First-principles data

GW (G0W0@PBEsol) predicts that NaYO₂ (sodium yttrium oxide) (R3̄m, no. 166) has a computed band gap of 6.26 eV.
LDA predicts that Ca4Ni4Si3Ge (R3) (on the lattice of Ca4Pt4Si3Ge) has a computed band gap of 0.00 eV.
LDA predicts that Be2Br3I (Cm) (on the lattice of Be2Cl3I) has a computed band gap of 4.81 eV.
SCAN gives Cu₂HgSnSSe₃ (Cm, no. 8) (under uniaxial strain of -1.5% in the [001] direction, other dimensions fixed) a computed band gap of 0.00 eV.
r²SCAN predicts that Sr₂ScRuO₆ (C2/m, no. 12) has a computed band gap of 0.66 eV.
HSE predicts that BaCrF₆ (Fm3̄m, no. 225) (up-up-down spin configuration) (remark: doubtful: the run may have ended in a false, metastable or unconverged electronic or spin state) has a computed band gap of 0.00 eV.
rev-vdW-DF2 predicts that Li₂MoTe₄ (I4̄2m, no. 121) (at 1 GPa) has a computed band gap of 0.00 eV.
r2SCANh gives wurtzite zinc selenide (-3% axial strain in the [112̄0] direction) a computed band gap of 2.34 eV. When unstrained ZnSe (wurtzite, P63mc) is measured, the band gap is 2.8 eV (300 K, direct).